{"compound": "Sn2Ru2LaY", "space_group": "P4mm, No. 99", "method": "PBEsol", "enthalpy of formation [eV per atom]": -0.55}
{"compound": "SrPbCu2Sb2", "space_group": "P-3m1", "method": "BEEF-vdW", "enthalpy of formation [eV per atom]": -0.33}
{"compound": "ZnAgCu", "space_group": "I4mm", "method": "HSE06", "enthalpy of formation [eV per atom]": -0.03}
{"compound": "Hg2BeSe2Te", "space_group": "Imm2, No. 44", "method": "PET-OMat-S (machine-learned potential)", "enthalpy of formation [eV per atom]": -0.30}
{"compound": "YPtSn", "space_group": "P63mc", "method": "SevenNet-l3i5 (machine-learned potential)", "enthalpy of formation [eV per atom]": -1.07}
{"compound": "LiO8", "space_group": "P-1, No. 2", "method": "LDA", "enthalpy of formation [eV per atom]": -0.66}
{"compound": "Ti3HfN4", "space_group": "I4/mmm, No. 139", "method": "r2SCAN", "enthalpy of formation [eV per atom]": -1.91}
{"compound": "ZnCa2NAs", "space_group": "P2_1/m, No. 11", "method": "r2SCAN+SOC", "remark": "doubtful: it includes the strain energy of another functional's geometry", "enthalpy of formation [eV per atom]": -1.05}
{"compound": "A15 Zr3Sn", "space_group": "Pm-3n", "method": "PET-OMAD-S (machine-learned potential)", "enthalpy of formation [eV per atom]": -0.43}
{"compound": "Ag2BeGeSe4", "space_group": "I-4, No. 82", "method": "SCAN+rVV10", "enthalpy of formation [eV per atom]": -0.37}
{"compound": "PbTiBa2O6", "space_group": "Amm2, No. 38", "method": "PBEsol", "enthalpy of formation [eV per atom]": -2.51}
{"compound": "Zn2Ni2Ca", "space_group": "I4/mmm, No. 139", "method": "r2SCAN", "enthalpy of formation [eV per atom]": -0.18}